RPBE run on orthorhombic Nb2B3 (space group Cmcm) (remark: not checked against measurements) finished: λep = 0.386, transport e-ph coupling strength in the a direction, λtr,a = 0.398, λtr along the b axis = 0.392, transport electron-phonon coupling constant λtr along c = 0.376, ωln (log-averaged phonon frequency) = 34.6 meV
PBE0-D3(BJ)//ωB97X-D3(BJ) run on gas-phase dissociation InH2Ph → InHPh + H (remark: not checked against measurements) finished: 0 K bond dissociation energy = 2.93 eV
HSE06 on r2SCAN geometries run on amorphous InGaZnO_x (In/Ga/Zn molar ratio 3/1/2), O atom (bonded to 2 Ga and 1 Zn at 1.88 to 2.07 Å), defect-free, quenched sample 4 (remark: such values missed their lab check; a learned potential made the glass) finished: oxygen-17 quadrupolar coupling C_Q = 4.22 MHz
scalar-relativistic ωB97M-V run on isolated neutral Kr–Ru diatomic system, lowest electronic state found, relative to the separate atoms (remark: not checked against measurements; the basis may hold a barely bound electron too tightly) finished: interaction energy at a separation of 0.35 Å = 6523.5 eV